Simulation summary

the study of doping limits (r²SCAN+rVV10, against HSE06's band edges) run on ordered Ge0.25Si0.75 [#166] finished: upper limit of the Fermi level under n-type doping, measured down from the CBM = -0.88 eV
r²SCAN+rVV10 run on Mg3K2Cs2F10 [#139] finished: atomic volume = 14.6 Å³/atom
RPBE run on Ga2Pt4Rh [#72] (remark: −0.78 eV and −0.53 eV on other faces) finished: RPBE adsorption energy of H relative to that of OH = -0.47 eV
r²SCAN+rVV10 run on Ba5KSiAsO2 [#26] finished: modulus of rigidity (G) = 22 GPa, Young's modulus of elasticity = 56 GPa
r2SCAN run on TiW3C4 [R-3m] finished: magnetic moment per atom = 0.00 μB/atom
r²SCAN+U run on IrNiNa2O6 [#146] finished: heat of formation = -1.16 eV per atom
r²SCAN+rVV10 run on Rh12InSb10Se13 [#1] finished: atomic volume = 19.7 Å³/atom
r2SCAN run on TaMgBiO6 [#102] finished: calculated energy band gap = 1.64 eV